An O atom (bonded to 2 In and 1 Ga at 1.82 to 2.12 Å) in amorphous InGaO_x (In/Ga = 3/1) (quenched, defect-free, sample ID 6) was studied in HSE06 on r2SCAN geometries (remark: such values missed their lab check; a learned potential made the glass), where its C_Q (e²qQ/h) of ¹⁷O equals 2.96 MHz.
Within HSE06 ΔSCF on r2SCAN+rVV10 geometries, a surface Hf atom (bonded to 5 O, and to 2 F of the adsorbate; 1.1 Å below the adsorbate-free surface's top heavy atom) beside reacted NF3 (split into N (on O) and 3 × F (on Hf)) on bare monoclinic HfO2(001) (coverage 0.95 per nm²) (remark: its lab check passed, but had no case like this; the surface is metastable, as it has a lower form; its calibration, in a metal, may not carry over; other products may be lower; less sure for a transition metal in a compound) is found to have a Hf 4f7/2 core ionization energy (relative to the vacuum level of the surface with no adsorbate, calibrated using one experimental peak) of 22.54 eV.
Within r2SCAN meta-GGA, an O atom (bonded to 2 Ga and 1 Zn; 3.73 Å from the defect) at an O vacancy (charge +2; the missing O was bonded to 3 Ga; nearest metals Ga at 2.5 Å, Ga at 3.3 Å, Zn at 3.3 Å, Zn at 3.4 Å and Ga at 3.5 Å) in amorphous Ga-Zn oxide (Ga:Zn = 2:1) (remark: such values missed their lab check; a learned potential made the glass; includes a lasting rearrangement of the glass) is found to have a C_Q (e²qQ/h) of ¹⁷O of 6.09 MHz and a quadrupolar asymmetry parameter ηQ of 0.41.
Within BEEF-vdW on rescaled rev-vdW-DF2 geometries, a substitutional Nb atom in the top layer of Ru(101̄0) (remark: the same calculation in rev-vdW-DF2 missed its lab check on pure metals) is found to have a formation energy of substitutional Nb on the Ru site (referenced to the elemental solids) of -0.97 eV and a segregation energy E_seg with respect to the same type of site at a depth of 4.6 Å (negative if this site is favoured) of -0.34 eV.